Benchmark for LiAl(PO4)F (P-1)

Density: calculated: r²SCAN 3.11 g/cm³ | measured: 3.02 g/cm³ (amblygonite); 3.1 g/cm³ (amblygonite); 3 g/cm³ (amblygonite, specific gravity); 3.05 g/cm³ (amblygonite, typical average for mineral)